Simulation summary

Formula, System, Method, Remark, Energy required to remove the adatom from the surface to vacuum as a free atom [eV]
"a single Ru adatom on Si(100)-(2×1), with one H on each dimer atom", including any reaction with the surface, rev-vdW-DF2, "the same calculation in r2SCAN+rVV10 missed its lab check; an atom lies within the surface; it reacts with the surface, and a lower structure may well be missing", 4.75
individual Ir atom on an uncovered RuO2(110) substrate, adsorbed without reacting with the surface, PBEsol, the same calculation in r2SCAN+rVV10 missed its lab check; rests on an intact structure that is metastable against reacting with the surface; the slab's magnetism may be an artefact, 4.75
individual Al atom on an uncovered TiN(100) substrate, adsorbed without reacting with the surface, RPBE, the same calculation in r2SCAN+rVV10 missed its lab check, 2.09
single Cu adatom on α-cristobalite SiO2(101) with 2.4 OSiMe3 and 2.4 OH per nm², adsorbed without reacting with the surface, r²SCAN+rVV10, this method missed its lab check; an atom lies within the surface, 0.72
single Ni atom adsorbed on the bare Ta-terminated θ-TaN(0001) surface, adsorbed without reacting with the surface, r²SCAN+rVV10, this method missed its lab check; the program warned about an electronic state; the slab's magnetism may be an artefact, 4.96
a single Ta adatom on bare α-Al2O3(0001), unreacted with the surface, PBEsol, the same calculation in r2SCAN+rVV10 missed its lab check, 4.06
Ir adatom on Cu(111), adsorbed without reacting with the surface, r²SCAN+rVV10, this method missed its lab check, 4.19
a single Ru adatom on Rh(111), unreacted with the surface, PBEsol, the same calculation in r2SCAN+rVV10 missed its lab check, 5.36